Computed values

When Sn2As2Te5 (P-3m1) (-2% biaxial strain in the (0001) plane) is calculated with revPBE0 (remark: doubtful), the calculated Eg (direct) is 0.861 eV.